Calculated properties

Q: What does r2SCAN+rVV10 give for rubidium silver ruthenium bromide (Rb₂AgRuBr₆) (C2/m, No. 12)?
A: The electrons per atom (filled shells, Rb 4p) is 6.0, the band centre from the valence band top (filled shells, Rb 4p) is -10.57 eV, the electrons per atom (filled shells, Ag 4d) is 9.9, the band centre from the valence band top (filled shells, Ag 4d) is -2.63 eV, the electrons per atom (filled shells, Ru 4d) is 6.8 and the band centre from the valence band top (filled shells, Ru 4d) is -2.18 eV.

Task: estimate the r2SCAN+rVV10 result for CsRbSb2Se4 (C2).
Answer: formation energy -0.80 eV/atom

Q: What does r2SCAN give for Mn3C (P6322)?
A: The electrons per atom (filled shells, Mn 3d) is 5.6, the band centre from the Fermi level (filled shells, Mn 3d) is -2.97 eV, the electrons per atom (filled shells, C 2p) is 3.7 and the band centre from the Fermi level (filled shells, C 2p) is -4.74 eV.

Q: What does r2SCAN give for intermetallic Mg₄ZrAg (P4/mmm, No. 123)?
A: The electrons per atom (filled shells, Zr 4d) is 3.6, the band centre from the Fermi level (filled shells, Zr 4d) is -1.05 eV, the electrons per atom (filled shells, Ag 4d) is 9.9 and the band centre from the Fermi level (filled shells, Ag 4d) is -5.38 eV.

Task: estimate the r2SCAN result for intermetallic TiTa₃Co₂ (Fmm2, No. 42).
Answer: resistivity times mean free path along worst axis 18.8 ×10⁻¹⁶ Ω m²

Task: estimate the r2SCAN+rVV10 result for Na₂SnHBr₅ (Cmc2₁, No. 36).
Answer: formation energy -1.08 eV/atom

Task: estimate the r2SCAN result for intermetallic Zr₆AuIn (Pm-3, No. 200).
Answer: mean Bader basin volume (Zr) 18.9 Å³, mean Bader basin volume (Au) 30.2 Å³ and mean Bader basin volume (In) 28.4 Å³

Task: estimate the r2SCAN+U result for cesium calcium titanium fluoride (CsCaTiF₆) (C2/m, No. 12).
Answer: hole mass (at 2° from c) 13 m_e

Task: estimate the HSE06 result for InSbO₄ (P2₁/c, No. 14).
Answer: calculated least direct gap 2.74 eV, calculated band gap with spin-orbit coupling 2.74 eV and calculated least direct gap with spin-orbit coupling 2.74 eV

Q: What does r2SCAN+rVV10 give for Sr₃GeS₄ (Pmn2₁, No. 31)?
A: The distance to the next valence band is 0.00 eV.

Task: estimate the r2SCAN+rVV10 result for rubidium palladium chloride (Rb₂PdCl₄) (P4/mmm, No. 123).
Answer: field gradient Vzz (Rb) 1.61 ×10²¹ V/m², field gradient's asymmetry (Rb) 0.60, quadrupole coupling size (Rb) 5.18 MHz, highest NQR line (Rb) 2.74 MHz, field gradient Vzz (Cl) 17.8 ×10²¹ V/m² and field gradient's asymmetry (Cl) 0.15

Q: What does r2SCAN give for strontium nickel boride (Sr₂Ni₆B) (Fm-3m, No. 225)?
A: The interband ε2 (3 eV) is 13 and the interband ε2 (5 eV) is 5.6.

Task: estimate the r2SCAN result for intermetallic YRhIn₂ (Cmcm, No. 63).
Answer: interband ε2 (3 eV) 15 and interband ε2 (5 eV) 8.0

Q: What does r2SCAN give for intermetallic NbPd₈Zn₂ (C2/m, No. 12)?
A: The permittivity at 633 nm (ε1) is -1.9 and the permittivity at 633 nm (ε2) is 35.

Task: estimate the r2SCAN result for intermetallic VMoAl (P3m1, No. 156).
Answer: elastic constant (C11) 341 GPa, elastic constant (C12) 147 GPa, elastic constant (C13) 101 GPa, elastic constant (C33) 352 GPa, elastic constant (C44) 80.3 GPa and elastic constant (C14) -33.2 GPa

Q: What does r2SCAN+U+rVV10 give for Rb₂VCl₄F (P4/mmm, No. 123)?
A: The Neel temperature is 7.1 K, the mean field temperature is 29 K, the Curie Weiss temperature is -29 K, the magnon bandwidth is 7.6 meV and the fastest magnon speed is 4.5 km/s.

Q: What does r2SCAN give for yttrium magnesium sulfide (Y₅MgS₆) (C2/m, No. 12)?
A: The reflectance (450 nm) is 30 %, the reflectance (550 nm) is 67 %, the reflectance (633 nm) is 75 % and the reflectance (650 nm) is 75 %.

Task: estimate the r2SCAN result for intermetallic Pd₁₂Pt₃Au (P4/mmm, No. 123).
Answer: sizes of spin moments (with spin-orbit coupling, Pd) 0.27 μB, sizes of spin moments (with spin-orbit coupling, Pt) 0.30 μB and net spin moment (with spin-orbit coupling) 3.96 μB per formula unit

Q: What does r2SCAN+rVV10 give for NbPo₂ (R3m, No. 160)?
A: The electrons per atom (filled shells, Nb 4d) is 4.2, the band centre from the Fermi level (filled shells, Nb 4d) is -2.09 eV, the electrons per atom (filled shells, Po 6p) is 4.2 and the band centre from the Fermi level (filled shells, Po 6p) is -2.72 eV.

Task: estimate the r2SCAN+rVV10 result for Y₆C₂I₇ (C2/m, No. 12).
Answer: magnetisation 0.018 T and spin polarisation at Fermi level -4 %

Task: estimate the r2SCAN result for sodium magnesium fluoride (Na₂MgF₄) (Pbam, No. 55).
Answer: field gradient Vzz (Na) -0.80 ×10²¹ V/m², field gradient's asymmetry (Na) 0.68, quadrupole coupling size (Na) 2.00 MHz, highest NQR line (Na) 1.08 MHz, field gradient Vzz (Mg) -1.34 ×10²¹ V/m² and field gradient's asymmetry (Mg) 0.96

Q: What does r2SCAN+U give for RbCu₂H₃Se₂O₁₀ (C2/m, No. 12)?
A: The site moments (Cu) is 0.75 μB.

Task: estimate the r2SCAN+rVV10 result for rubidium lanthanum scandium sulfide (Rb₂LaScS₄) (P2/m, No. 10).
Answer: electron density of states mass 1.3 m_e, effective density of conduction states at 300 K 3.6e+19 per cm³, distance to the next conduction band 0.09 eV, hole mass 0.97 m_e, hole density of states mass 1.2 m_e and effective density of valence states at 300 K 3.4e+19 per cm³

Task: estimate the r2SCAN+rVV10 result for Cs4TeSe (P4/mmm).
Answer: formation energy -1.26 eV/atom

Q: What does r2SCAN give for intermetallic Sr₃In₂Ga₄ (C2/m, No. 12)?
A: The unscreened plasma energy of free electrons is 3.67 eV, the least unscreened plasma energy over polarisations is 2.76 eV, the lowest plasmon is 11.27 eV, the plasmonic quality −ε1/ε2 at 633 nm is 0.17, the sunlight absorbed by an opaque piece is 52 % and the daylight through a 10 nm film is 38 %.

Task: estimate the r2SCAN result for intermetallic CaIrZn₃ (P4/nmm, No. 129).
Answer: states at Fermi level with spin-orbit coupling 0.39 per eV per atom and cohesive energy with spin-orbit coupling 2.94 eV/atom

Q: What does r2SCAN + SOC give for calcium titanium nitride (CaTiN₂) (Pna2₁, No. 33)?
A: The valence spin splitting is 0.00 meV and the conduction spin splitting is 2 meV.

Task: estimate the r2SCAN result for scandium palladium aluminum germanide (Sc₃PdAl₃Ge₂) (P-62m, No. 189).
Answer: formation energy -0.84 eV/atom

Task: estimate the r2SCAN+U result for chromium tin ruthenium oxide (CrSnRuO₆) (P4₂nm, No. 102).
Answer: elastic constant (C11) 260 GPa, elastic constant (C12) 204 GPa, elastic constant (C13) 156 GPa, elastic constant (C33) 457 GPa, elastic constant (C44) 110 GPa and elastic constant (C66) 212 GPa

Q: What does r2SCAN+rVV10 shifted to the HSE06 gap give for GeTeCl (P-1, No. 2)?
A: The refractive index at long wavelengths is 3.48, the electronic permittivity is 12.1, the refractive index at 589 nm is 2.75, the birefringence at long wavelengths is 1.855, the birefringence at 589 nm is 0.568 and the onset of direct absorption at 1 per μm is 1.03 eV.

Q: What does r2SCAN+rVV10 give for intermetallic La₃CoBi (Pnma, No. 62)?
A: The net magnetic moment is 0.00 μB/atom.

Q: What does r2SCAN give for intermetallic Y₃Ni₃Zn₈ (Immm, No. 71)?
A: The states at the Fermi level is 0.48 per eV per atom.